Calculations on the point defect Ni_Zn in wurtzite ZnO (P63mc, No. 186) (spin-polarized, total moment 3 μB at charge state +1 and 2 μB at charge state 0) with HSE06 yield an E(+/0) - E_VBM of 1.03 eV and an E_CBM - E(+/0) of 1.51 eV. Experiment gives ZnO (P63mc) a defect level below the conduction band of 0.036 eV (single crystal, for Ni, donor, Ni 7.0e17 cm-3, Hall effect vs temperature).
Calculations on Re on Al's site in wurtzite AlN (P63mc) (net spin 1 μB at charge +3 and 2 μB at charge +2) with DD-r2SCAN yield an E(3+/2+) - E_VBM of 0.89 eV and an E_CBM - E(3+/2+) of 5.75 eV.
Calculations on As on Si's site next to Zn on Si's site in diamond cubic Si (Fd-3m) (net spin 1 μB at charge 0 and 0 μB at charge -1) with HSE06 yield an E(0/−) - E_VBM of 0.32 eV and an E_CBM - E(0/−) of 0.82 eV.
With r2SCAN with HSE06 band edges, we obtain for Ge on La's site in rhombohedral LaAlO3 (R-3c) (remark: r2SCAN misplaces the host's 4f levels; the host's gap may be too narrow; this method missed its lab check) an E(+/−) - E_VBM of 2.01 eV and an E_CBM - E(+/−) of 3.31 eV.
With r²SCAN, we obtain for the H_i–Cl_C center in 4H-SiC (C(h) site, total magnetization 0 μ_B (q = 0) and 1 μ_B (q = -1)) (remark: depends on the cell's size; this method missed its lab check) an E(0/−) - E_VBM of 2.53 eV and an E_CBM - E(0/−) of 0.08 eV.
With r2SCAN with HSE06 band edges, we obtain for the point defect K_Al in cubic Al3GaP4 (P-43m, No. 215) (ordered phase of the alloy) an E(+/0) - E_VBM of 0.63 eV and an E_CBM - E(+/0) of 1.67 eV.
With r2SCAN+rVV10+SOC, we obtain for Sn vacancy in freestanding monolayer 1T-SnSe2 (remark: the same atoms are lower as another defect; such values missed their lab check) an E(2+/0) - E_VBM of 0.16 eV, an E_CBM - E(2+/0) of 0.92 eV and a Fermi-level position of the +2/0 charge-state transition, with the vacuum level as zero of -6.13 eV.
With HISS, we obtain for the v_N–O_N center in beta-Si3N4 (P63/m, No. 176) (first N site 3-coordinate by Si, mean 1.73 Å, second N site 3-coordinate by Si, mean 1.74 Å, spin-only moments 0 μB (charge -2) and 1 μB (charge -3)) (remark: this method missed its lab check) an E(2−/3−) - E_VBM of 5.71 eV and an E_CBM - E(2−/3−) of 0.91 eV.
Calculations on the point defect Sb_P in cubic Al3InP4 (P-43m, No. 215) (ordered phase of the alloy) with r2SCAN with HSE06 band edges (remark: the host's gap may be too narrow) yield an E(+/0) - E_VBM of 0.19 eV and an E_CBM - E(+/0) of 2.21 eV.
Calculations on B on N's site in Ta3N5 (Cmcm) (on the 4c site with 4 Ta neighbours at a mean 2.14 Å) with G₀W₀@r2SCAN + r2SCAN relaxation energies (remark: a charge may not be stable; not converged with the cell's size; not checked against measurements) yield an E(5+/4+) - E_VBM of 1.11 eV.
Calculations on an adatom of Al on the Se face on free-standing monolayer MoSSe (Janus 2H) with r2SCAN+rVV10 (remark: such values missed their lab check) yield an E(+/0) - E_VBM of 1.24 eV, an E_CBM - E(+/0) of 0.43 eV and a Fermi-level position of the +1/0 charge-state transition, with the vacuum level as zero of -4.64 eV.
Calculations on Na on Al's site in GaAl7N8 (Cm) (an ordered alloy, on the 2a site with 4 N neighbours at a mean 1.90 Å) with DD-RSH-CAM yield an E(+/0) - E_VBM of 1.49 eV, an E_CBM - E(+/0) of 4.50 eV, an E(0/−) - E_VBM of 1.94 eV and an E_CBM - E(0/−) of 4.05 eV.